Simulation summary

Task: estimate the PET-MAD-S 1.6 (machine-learned potential) result for GaBPSb [P3m1].
Answer: Hill-averaged shear modulus GH 60.18 GPa, E_Hill 147.2 GPa, elastic constant C11 181.9 GPa, elastic constant C12 51.80 GPa, elastic constant C13 26.31 GPa and elastic constant C33 225.8 GPa

Task: estimate the SevenNet-l3i5 (machine-learned potential) result for AuNi₃ [R3̄m].
Answer: Hill-averaged shear modulus GH 54.45 GPa, E_Hill 147.7 GPa, elastic constant C11 266.8 GPa, elastic constant C12 147.1 GPa, elastic constant C13 113.1 GPa and elastic constant C33 261.2 GPa

Q: What does PET-OMat-S (machine-learned potential) give for Co₃TaTi₂ [Cm]?
A: The Hill-averaged shear modulus GH is 42.82 GPa, the E_Hill is 118.3 GPa, the Poisson's ratio (Hill) is 0.382, the longitudinal acoustic velocity (polycrystalline average) is 4.940 km/s, the transverse sound velocity vt of the polycrystalline aggregate is 2.160 km/s and the Debye temperature from elastic constants is 303.6 K.

Q: What does MACE-MPA-0+D3(BJ) (machine-learned potential) give for Mg2SnTe3 [Immm]?
A: The Hill-averaged shear modulus GH is 26.23 GPa, the E_Hill is 66.12 GPa, the Poisson's ratio (Hill) is 0.261, the longitudinal acoustic velocity (polycrystalline average) is 3.810 km/s, the transverse sound velocity vt of the polycrystalline aggregate is 2.168 km/s and the Debye temperature from elastic constants is 238.3 K.

Task: estimate the r2SCAN result for Ga₂ScN₃ [P3m1].
Answer: Hill-averaged shear modulus GH 66.11 GPa, E_Hill 175.7 GPa, elastic constant C11 299.8 GPa, elastic constant C12 115.7 GPa and elastic constant C13 93.68 GPa

Task: estimate the GFN1-xTB (tight binding) result for In₃PAs₂ [Imm2].
Answer: Hill-averaged shear modulus GH 17.44 GPa, E_Hill 47.51 GPa, Poisson's ratio (Hill) 0.362, empirically estimated Vickers hardness 2.634 GPa, longitudinal acoustic velocity (polycrystalline average) 3.908 km/s and transverse sound velocity vt of the polycrystalline aggregate 1.817 km/s

Q: What does PBEsol give for wurtzite InSb [P63mc] (remark: doubtful)?
A: The Hill-averaged shear modulus GH is 18.80 GPa, the E_Hill is 49.19 GPa, the elastic constant C11 is 69.23 GPa, the elastic constant C12 is 35.02 GPa, the elastic constant C13 is 22.87 GPa and the elastic constant C33 is 84.62 GPa.
When InSb (zincblende, F-43m) is measured, the shear modulus is 24.2 GPa (isotropic polycrystal average) and the Young's modulus is 61.9 GPa (isotropic polycrystal average).

Task: estimate the SevenNet-l3i5 (machine-learned potential) result for Al₄CuAg [P4/mmm].
Answer: Hill-averaged shear modulus GH 26.72 GPa, E_Hill 72.53 GPa, elastic constant C11 137.5 GPa, elastic constant C12 59.04 GPa, elastic constant C13 71.39 GPa and elastic constant C33 94.24 GPa

Task: estimate the SevenNet-0 (machine-learned potential) result for V₃Ti₃GeSi₂ [P6̄].
Answer: Hill-averaged shear modulus GH 51.69 GPa, E_Hill 140.1 GPa, elastic constant C11 246.1 GPa, elastic constant C12 140.5 GPa, elastic constant C13 132.7 GPa and elastic constant C33 174.8 GPa

Q: What does r2SCAN+SOC give for Sr3AsBi [Pm-3m]?
A: The Hill-averaged shear modulus GH is 20.80 GPa, the E_Hill is 50.71 GPa, the elastic constant C11 is 80.77 GPa, the elastic constant C12 is 4.73 GPa, the elastic constant C44 is 13.56 GPa and the Poisson's ratio (Hill) is 0.219.

Q: What does PET-OMAD-S (machine-learned potential) give for ordered Cd₀.₂Zn₀.₈S [I4̄m2]?
A: The Hill-averaged shear modulus GH is 29.16 GPa, the E_Hill is 77.11 GPa, the elastic constant C11 is 119.2 GPa, the elastic constant C12 is 35.78 GPa, the elastic constant C13 is 60.56 GPa and the elastic constant C33 is 98.38 GPa.

Task: estimate the MACE-MPA-0 (machine-learned potential) result for Fe2PtCo [Pmmm].
Answer: Hill-averaged shear modulus GH 69.37 GPa and E_Hill 185.6 GPa